Calculated properties

Sc2S2Te in Immm / TASK / mean electron mass 0.84 m_e
CaBi2S4 in R-3m / rVV10 / mean electron mass 0.26 m_e
cesium silver carbide (CsAgC2) in P4/mmm / rMS-RPBEl / mean electron mass 0.53 m_e
zinc bismuth fluoride (ZnBi2F8) in C2/m / WC / mean electron mass 1.61 m_e
AgTlGeCl6 in P312 / GGA-PBEsol / mean electron mass 1.14 m_e
Al2CO in I-42d / r2SCAN+rVV10 / mean electron mass 0.37 m_e
Cs2HfBr4I2 in I4/mmm / DFT-LDA (remark: doubtful) / mean electron mass 1.30 m_e
Li2TeI3Br3 in Cm / r2SCAN+D3(BJ) (remark: doubtful) / mean electron mass 0.84 m_e
CsKCd2As2 in P4mm / mTASK (remark: doubtful) / mean electron mass 0.23 m_e
Ba3STe2 in I4/mmm / SCAN+rVV10 (remark: doubtful) / mean electron mass 0.39 m_e
Li2YSbTe3Se in Pm / GGA-PBEsol (remark: doubtful) / mean electron mass 0.40 m_e
Mg4Te3S in P-43m / r²SCAN / mean electron mass 0.25 m_e
BaSnPbO3 in Cc / AM05 / mean electron mass 0.72 m_e
Zn6Se2TeS3 in P1 / r²SCAN / mean electron mass 0.16 m_e
As4SeS3Br4 in Cm / TASK / mean electron mass 0.58 m_e
cesium lithium zinc telluride (CsLiZnTe2) in P3m1 / mBJ+SOC / mean electron mass 0.24 m_e
sodium zinc tin selenide (Na2ZnSnSe4) in I-42m / r²SCAN / mean electron mass 0.21 m_e
scandium copper sulfide (Sc5CuS8) in F-43m / GGA-PBEsol / mean electron mass 0.57 m_e
HgAsAlSeTe3 in P1 / GGA-PBEsol (remark: doubtful) / mean electron mass 0.47 m_e
NaCaAsO4 in I-4 / PBEsol+U / mean electron mass 0.52 m_e
YLuV2O8 in I-4 / r²SCAN (remark: doubtful) / mean electron mass 2.66 m_e
cesium rubidium gold phosphide (Cs3RbAu2P2) in Pm / vdW-DF-cx / mean electron mass 0.42 m_e
La3H3I2ClBr3 in Cm / rVV10 / mean electron mass 2.07 m_e
Al3PAsSb in C222_1 / r²SCAN (remark: doubtful) / mean electron mass 0.31 m_e